Calculated properties

Task: estimate the r2SCAN result for D023 zirconium trialuminide (ZrAl3 prototype, tI16) (remark: not checked against measurements).
Answer: Fermi surface area summed over both spins 15.9 Å⁻², mean Fermi velocity 7.79 ×10⁵ m/s and density of states at the Fermi level 0.238 states/(eV atom)

Task: estimate the TASK result for BaAg5 (P6/mmm) (remark: not checked against measurements).
Answer: Fermi surface area summed over both spins 20.5 Å⁻², mean Fermi velocity 9.11 ×10⁵ m/s and density of states at the Fermi level 0.478 states/(eV atom)

Task: estimate the TASK result for Ag2AlSc (Fm-3m) (remark: not checked against measurements).
Answer: Fermi surface area summed over both spins 21.9 Å⁻², mean Fermi velocity 7.34 ×10⁵ m/s and density of states at the Fermi level 0.364 states/(eV atom)

Q: What does TASK give for beta′-AgZn (Pm-3m) (remark: not checked against measurements)?
A: The Fermi surface area summed over both spins is 37.7 Å⁻², the mean Fermi velocity is 16.7 ×10⁵ m/s and the density of states at the Fermi level is 0.219 states/(eV atom).

Q: What does r2SCAN give for IrNb (Pmma) (remark: not checked against measurements; the lattice has imaginary phonons at 295 K in one or more functionals)?
A: The Fermi surface area summed over both spins is 36.7 Å⁻², the mean Fermi velocity is 5.40 ×10⁵ m/s and the density of states at the Fermi level is 0.749 states/(eV atom).

Task: estimate the TASK result for C54 titanium disilicide (a shortest, b intermediate, c longest) (remark: not checked against measurements).
Answer: Fermi surface area summed over both spins 25.2 Å⁻², mean Fermi velocity 7.50 ×10⁵ m/s and density of states at the Fermi level 0.329 states/(eV atom)

Task: estimate the r2SCAN with spin–orbit coupling result for L12 Ir3V (remark: not checked against measurements).
Answer: Fermi surface area summed over both spins 27.5 Å⁻², mean Fermi velocity 6.34 ×10⁵ m/s and density of states at the Fermi level 0.445 states/(eV atom)

Q: What does TASK give for δ-tantalum(III) nitride (remark: not checked against measurements; the lattice has imaginary phonons at 295 K in one or more functionals)?
A: The Fermi surface area summed over both spins is 66.1 Å⁻², the mean Fermi velocity is 12.0 ×10⁵ m/s and the density of states at the Fermi level is 0.367 states/(eV atom).

Task: estimate the RPBE result for CsCl-type AlSc (remark: not checked against measurements).
Answer: Fermi surface area summed over both spins 15.6 Å⁻², mean Fermi velocity 5.03 ×10⁵ m/s and density of states at the Fermi level 0.407 states/(eV atom)

Q: What does HSE06 give for AlCNb2 MAX phase (P63/mmc) (remark: not checked against measurements)?
A: The Fermi surface area summed over both spins is 22.8 Å⁻², the mean Fermi velocity is 6.96 ×10⁵ m/s and the density of states at the Fermi level is 0.345 states/(eV atom).

Q: What does LAK give for Cu3Au-type InMg3 (remark: not checked against measurements)?
A: The Fermi surface area summed over both spins is 31.9 Å⁻², the mean Fermi velocity is 12.4 ×10⁵ m/s and the density of states at the Fermi level is 0.368 states/(eV atom).

Task: estimate the TASK result for Cu3Sn (P63/mmc) (remark: not checked against measurements).
Answer: Fermi surface area summed over both spins 30.9 Å⁻², mean Fermi velocity 11.5 ×10⁵ m/s and density of states at the Fermi level 0.237 states/(eV atom)

Task: estimate the LAK result for hexagonal tungsten monocarbide (P-6m2) (remark: not checked against measurements).
Answer: Fermi surface area summed over both spins 8.38 Å⁻², mean Fermi velocity 5.84 ×10⁵ m/s and density of states at the Fermi level 0.109 states/(eV atom)

Q: What does PBEsol give for L12 NbRh3 (remark: not checked against measurements)?
A: The Fermi surface area summed over both spins is 33.3 Å⁻², the mean Fermi velocity is 6.21 ×10⁵ m/s and the density of states at the Fermi level is 0.525 states/(eV atom).

Task: estimate the PBEsol result for GaLi2Rh (F-43m) (remark: not checked against measurements).
Answer: Fermi surface area summed over both spins 32.3 Å⁻², mean Fermi velocity 8.32 ×10⁵ m/s and density of states at the Fermi level 0.320 states/(eV atom)

Task: estimate the RPBE result for copper (Fm-3m) (remark: not checked against measurements).
Answer: Fermi surface area summed over both spins 44.2 Å⁻², mean Fermi velocity 10.8 ×10⁵ m/s and density of states at the Fermi level 0.313 states/(eV atom)